Simulation summary

crystal & case & theory & remark & result \\
\hline
F_O in amorphous In-Ga-Zn-O (In:Ga:Zn = 2:1:1) & - & HSE06 (relaxed in HSE06) & a learned potential made the glass; not checked against measurements; some sites trap no further electrons; some of its traps are shallow in r2SCAN, and may ionise in a larger cell & standard deviation over sites of the Fermi level at which charge states +1 and -1 have equal formation energy 0.36 eV \\
tetragonal (P42/nmc) Hf0.5Zr0.5O2 with La on 6.25% of the cation sites and compensating vacancies on 1.56% of the O sites & clamped to the polar phase's (111) plane at -2% biaxial strain, in its own lowest orientation, one quasi-random Hf15Zr15La2O63 cell & r2SCAN+rVV10 & the tetragonal cell is distorted, and is tetragonal only on average & mean Bader charge on La atoms 2.15 e; mean Bader charge on Hf atoms 2.72 e; mean Bader charge on Zr atoms 2.69 e; mean Bader charge on O atoms -1.36 e \\
P + Fe system (two neutral atoms in free space) & lowest electronic state found, relative to the separate atoms & scalar-relativistic CCSD(T) & not checked against measurements & interaction energy at a separation of 0.5 Å 785.2 eV; interaction energy at a separation of 0.6 Å 455.6 eV; interaction energy at a separation of 0.7 Å 272.6 eV; interaction energy at a separation of 0.8 Å 158.8 eV; interaction energy at a separation of 0.9 Å 93.25 eV; interaction energy at a separation of 1 Å 56.30 eV \\
reduced-density amorphous InGaZnO4 (ρ = 5.24 g cm⁻³) & Ga atom (bonded to 4 O at 1.83 to 1.86 Å), defect-free, quenched sample 7 & HSE06 on r2SCAN geometries & such values missed their lab check; a learned potential made the glass & quadrupole interaction constant C_Q of the ⁷¹Ga nucleus 13.2 MHz \\
CH3CH(CH3)CH3 adsorbed on Al-terminated γ-TiAl(110) & - & rev-vdW-DF2 & - & adsorption-induced change in zero-point energy 0.01 eV; net QTAIM charge on the adsorbate -0.08 e; ΔΦ (after minus before adsorption) at one adsorbate per 1.37 nm² -0.04 eV; wavenumber of the stiffest harmonic adsorbate mode 2989 cm⁻¹ \\
H adsorbed on Cu(110) & 1.8 H atoms/nm², most stable site & rev-vdW-DF2 & - & height of H relative to the top atomic plane of the clean surface 0.58 Å; d_min(H–Cu) 1.71 Å; net Bader charge of H -0.25 e \\
MoO2Br2 + BCl3 → MoO(BCl2O)Br2Cl (addition, gas phase) & - & ωB97X-D3(BJ) & - & molar reaction entropy ΔrS at T = 298 K and p = 1 bar -161.2 J/(mol K); zero-point energy correction to the reaction enthalpy 4.4 kJ/mol \\
the gas-phase dissociation SiCl3(OtBu) → SiCl2(OtBu) + Cl & - & r2SCAN-D4//ωB97X-D3(BJ) & not checked against measurements & bond strength (BDE, 0 K) 4.66 eV \\
splitting of a free, rearranged TiH3⁺ ion into neutral TiH2 and a singly charged hydrogen cation & - & ωB97M-V//ωB97X-D3(BJ) & not checked against measurements & dissociation energy D_0 8.91 eV \\
amorphous SiO2 with 4.1×10¹⁴ OH/cm² & reaction O-H* + Mo(cht)(CO)3 → O-Mo(CO)3(cht·H)* (Mo(cht)(CO)3 = tricarbonyl(cycloheptatriene)molybdenum) at a full inhibitor layer of acetic acid (bound by AcOH + OH* → C2H3O2* + H2O; 3.4 per nm²), 1.45 nm² cell, gas at 10 Pa & transition-state theory on optB88-vdW//r2SCAN+rVV10 & not checked against measurements; one patch of a glass that a learned potential made; the slab has a lower form; with estimated vibrations & log10 of the forward rate constant from the adsorbed state (s⁻¹) at 250 °C -4.3 \\
β-ZrF4(100) surface & reaction Zr(NH2)3* + F* + NH3(g) → Zr(NH2)4* + HF(g) at a top Zr atom (originally bonded to 6 F), 1.54 nm² cell & rev-vdW-DF2//r2SCAN+rVV10 & not checked against measurements; a state may be metastable & reaction energy of the ligand's uptake 1.24 eV \\
OH-covered wurtzite ZnO(0001) with 5.6 bridging OH groups per nm² & reaction O-H* + AlCl3 → O-AlCl2* + HCl (first ligand exchange), 1.08 nm² cell & transition-state theory on rev-vdW-DF2//r2SCAN+rVV10 & r2SCAN+rVV10 missed its lab check on barriers; the polar slab has an unscreened field & base-10 logarithm of the rate constant (s⁻¹) at 100 °C, with an intermediate as the initial state -13.5; base-10 logarithm of the rate constant (s⁻¹) at 200 °C, with an intermediate as the initial state -7.7; base-10 logarithm of the rate constant (s⁻¹) at 300 °C, with an intermediate as the initial state -3.9; base-10 logarithm of the rate constant (s⁻¹) at 400 °C, with an intermediate as the initial state -1.2 \\
an isolated pair of neutral He and Ca atoms & lowest electronic state found, classical scattering by the repulsive part of the potential, by centre-of-mass energy & scalar-relativistic PBE0 & not checked against measurements & diffusion cross-section Q⁽¹⁾ at E = 100 eV 1.31 Å²; diffusion cross-section Q⁽¹⁾ at E = 300 eV 0.585 Å²; diffusion cross-section Q⁽¹⁾ at E = 1000 eV 0.207 Å²; diffusion cross-section Q⁽¹⁾ at E = 3000 eV 0.0619 Å² \\
HBr-adsorbed β-Ga2O3(010) (rearranged, initially clean, 10.2 molecules/nm²) & 1.37 nm² cell & RPBE//r2SCAN+rVV10 & a rebuilt layer, which a real surface needn't reach & change in the vacuum level from the unmodified surface, with potentials aligned deep in the slab 0.26 eV \\
SiO adsorbed on the Al/Sc termination of Al3Sc(111) & - & rev-vdW-DF2 & this method missed its lab check & E_ads (negative if bound) -2.60 eV; formation energy (gas-phase references: H2O, SiH4, H2) -1.29 eV \\
Pd single atom + 2 V_Se (adjacent, both top layer) in free-standing 1H-WSe2 monolayer & where it lands from below & r2SCAN+rVV10 & this method missed its lab check & z (mid-plane of the sheet = 0) -2.96 Å \\